Simulation summary

r2SCAN+rVV10 run on Cs3CeSc2S6 [C2/m] finished: mean Bader charge on cesium atoms = 0.78 e, mean Bader charge on cerium atoms = 1.88 e, mean Bader charge on scandium atoms = 1.90 e, mean Bader charge on sulfur atoms = -1.34 e
DFT (r2SCAN) run on Y5RhPd4 [P4/mmm] finished: mean Bader charge on yttrium atoms = 1.64 e, mean Bader charge on rhodium atoms = -1.75 e, mean Bader charge on palladium atoms = -1.62 e
DFT (r2SCAN) run on ScTiNiCu [F-43m, no. 216] finished: mean Bader charge on scandium atoms = 1.53 e, mean Bader charge on titanium atoms = 1.25 e, mean Bader charge on nickel atoms = -1.53 e, mean Bader charge on copper atoms = -1.24 e
DFT (r2SCAN) run on B20 CoSi [P213] finished: mean Bader charge on cobalt atoms = -0.50 e, mean Bader charge on silicon atoms = 0.50 e
r2SCAN+U run on Rb2InPuCl6 [P2_1/c, no. 14] finished: mean Bader charge on rubidium atoms = 0.88 e, mean Bader charge on indium atoms = 0.82 e, mean Bader charge on plutonium atoms = 2.05 e, mean Bader charge on chlorine atoms = -0.77 e
DFT (r2SCAN) run on Hf6FeRu5 [Immm, no. 71] finished: mean Bader charge on hafnium atoms = 1.54 e, mean Bader charge on iron atoms = -1.02 e, mean Bader charge on ruthenium atoms = -1.64 e
DFT (r2SCAN) run on PbYCuSe3 [Cmcm, no. 63] finished: mean Bader charge on lead atoms = 1.07 e, mean Bader charge on yttrium atoms = 1.93 e, mean Bader charge on copper atoms = 0.29 e, mean Bader charge on selenium atoms = -1.10 e
r2SCAN+rVV10 run on LaInS2 [P6_3/mmc, no. 194] finished: mean Bader charge on lanthanum atoms = 1.89 e, mean Bader charge on indium atoms = 0.66 e, mean Bader charge on sulfur atoms = -1.28 e
r2SCAN+rVV10 run on Fr4NaCl5 [R-3m, no. 166] finished: mean Bader charge on francium atoms = 0.86 e, mean Bader charge on sodium atoms = 0.90 e, mean Bader charge on chlorine atoms = -0.87 e
DFT (r2SCAN) run on Ag3ReCl2F6 [C2/m, no. 12] finished: mean Bader charge on silver atoms = 0.71 e, mean Bader charge on rhenium atoms = 2.87 e, mean Bader charge on chlorine atoms = -0.54 e, mean Bader charge on fluorine atoms = -0.65 e
r2SCAN+U run on Cs2AgCeCl6 [Fm-3m] finished: mean Bader charge on cesium atoms = 0.90 e, mean Bader charge on silver atoms = 0.65 e, mean Bader charge on cerium atoms = 2.05 e, mean Bader charge on chlorine atoms = -0.75 e
r2SCAN+U run on Ca4Mn4O11 [P2_1, no. 4] finished: mean Bader charge on calcium atoms = 1.59 e, mean Bader charge on manganese atoms = 1.87 e, mean Bader charge on oxygen atoms = -1.26 e
DFT (r2SCAN) run on Hf2Zr4In3C3 [C2/c, no. 15] finished: mean Bader charge on hafnium atoms = 1.61 e, mean Bader charge on zirconium atoms = 1.60 e, mean Bader charge on indium atoms = -0.94 e, mean Bader charge on carbon atoms = -2.26 e
DFT (r2SCAN) run on V3Fe5 [Cmmm, no. 65] finished: mean Bader charge on vanadium atoms = 0.82 e, mean Bader charge on iron atoms = -0.49 e
r2SCAN+U run on Li6Fe2O7 [P-1] finished: mean Bader charge on lithium atoms = 0.89 e, mean Bader charge on iron atoms = 1.91 e, mean Bader charge on oxygen atoms = -1.31 e
DFT (r2SCAN) run on BaSrSn2 [Pmc2_1, no. 26] finished: mean Bader charge on barium atoms = 1.16 e, mean Bader charge on strontium atoms = 1.34 e, mean Bader charge on tin atoms = -1.25 e
r2SCAN+rVV10 run on C16H15N3O [P2_1, no. 4] finished: mean Bader charge on carbon atoms = 0.11 e, mean Bader charge on hydrogen atoms = 0.07 e, mean Bader charge on oxygen atoms = -1.20 e, mean Bader charge on nitrogen atoms = -0.53 e
r2SCAN+rVV10 run on RaLaBr5 [C2/c, no. 15] finished: mean Bader charge on radium atoms = 1.63 e, mean Bader charge on lanthanum atoms = 2.03 e, mean Bader charge on bromine atoms = -0.73 e
DFT (r2SCAN) run on Ti12PdZn3 [P4/mmm, no. 123] finished: mean Bader charge on titanium atoms = 0.60 e, mean Bader charge on palladium atoms = -2.29 e, mean Bader charge on zinc atoms = -1.63 e
DFT (r2SCAN) run on CeWO5 [C2/c] finished: mean Bader charge on cerium atoms = 2.47 e, mean Bader charge on tungsten atoms = 3.19 e, mean Bader charge on oxygen atoms = -1.13 e
r2SCAN+rVV10 run on TlLa5Te4 [I4/m, no. 87] finished: mean Bader charge on thallium atoms = -1.83 e, mean Bader charge on lanthanum atoms = 1.51 e, mean Bader charge on tellurium atoms = -1.43 e
DFT (r2SCAN) run on Ag2Au9Sn [P4/mmm, no. 123] finished: mean Bader charge on silver atoms = 0.30 e, mean Bader charge on gold atoms = -0.16 e, mean Bader charge on tin atoms = 0.84 e
DFT (r2SCAN) run on Y3CoGa3Sn2 [P-62m, no. 189] finished: mean Bader charge on yttrium atoms = 1.58 e, mean Bader charge on cobalt atoms = -0.82 e, mean Bader charge on gallium atoms = -0.35 e, mean Bader charge on tin atoms = -1.42 e
DFT (r2SCAN) run on CsHgF2 [P2_1/c, no. 14] finished: mean Bader charge on cesium atoms = 0.90 e, mean Bader charge on mercury atoms = 0.66 e, mean Bader charge on fluorine atoms = -0.78 e